[r²SCAN molecular dynamics] Cl-covered monoclinic HfO2(-111) with 2.3 terminal (on-top) and 6.9 bridging Cl per nm², recoil ejection of HfCl from the surface, E_kick = 15.58 eV away from the surface along its normal, on HfCl as a whole incl. bridging ligands, single run, 6 Hf-O, 1 Hf-Cl and 1 Cl-Hf anchoring bonds, Hf 2.88 Å below the topmost atom, 1.31 nm² cell, 0 K, fragment tracked as kicked atoms with attached ligands, dissociated ones removed (remark: may be off, as the trajectory didn't conserve energy well): spin moment integrated in the departing fragment's atomic spheres at 137.69 fs = 0.00 Bohr magnetons, spin moment integrated in the departing fragment's atomic spheres at 167.68 fs = 0.00 Bohr magnetons, spin moment integrated in the departing fragment's atomic spheres at 203.68 fs = 0.00 Bohr magnetons, spin moment integrated in the departing fragment's atomic spheres at 236.68 fs = 0.00 Bohr magnetons, spin moment integrated in the departing fragment's atomic spheres at 272.68 fs = 0.00 Bohr magnetons, spin moment integrated in the departing fragment's atomic spheres at 308.68 fs = 0.00 Bohr magnetons